Computed values

Q: What does a mean-field microkinetic model on optB88-vdW//rev-vdW-DF2 (worse than guessing on published processes) give for thermal ALD of Ni on Ni(111) from Ni(CH2CHCH2)2, then H2O2 (doses: 10 Pa for 2 s then 100 Pa for 10 s, with 5 s purges) (remark: this model missed its lab check; the model has no sink for the precursor's carbon, so any that stays limits growth; no growth of Ni, with solid C favoured; that may be false, as this functional puts deposition too far uphill)?
A: The net Ni growth per cycle at 100 °C is 0.051 atoms/nm².